r²SCAN+rVV10 run on Mg2SiO4 (Fddd) finished: computed minimum direct band gap = 5.093 eV [measured: Mg2SiO4 (forsterite, Pnma): band gap = 8.4 eV (single crystal)]
CHGNet 0.3.0 (machine-learned potential) run on magnesium carbodiimide (R-3m, no. 166), uniaxial strain ∥ [0001]: +1%, transverse dimensions constant finished: strain energy = 1.153 meV per atom, uniaxial stress (tension positive) = 3.020 GPa
HSE06 run on KAsS2 (P-3m1) finished: softest optical mode frequency at q = 0 (negative if unstable) = -105.5 cm⁻¹
HSE06 run on CaCuIn5 (P4/mmm, no. 123) finished: computed energy band gap = 0.00 eV
PBEsol run on La2Rh4Zn5In (Cmmm) finished: atomic volume = 17.7 Å³/atom
PET-MAD-S 1.6 (machine-learned potential) run on Pt2CuAl (I4/mmm) finished: Hill-averaged shear modulus G_H = 77.55 GPa, modulus of elasticity (Hill average) = 205.0 GPa, elastic tensor component C11 = 284.7 GPa, elastic tensor component C12 = 153.7 GPa, elastic tensor component C13 = 155.6 GPa, elastic tensor component C33 = 234.4 GPa
r2SCAN run on In3Al2P2As3 (R3m, no. 160), ε_biax = -0.5% in the (0001) plane finished: strain energy = 0.576 meV per atom, half-trace of the in-plane stress tensor (compression negative) = -0.741 GPa
HISS+SOC run on La3CoSn (Pm-3m) finished: computed energy band gap = 0.00 eV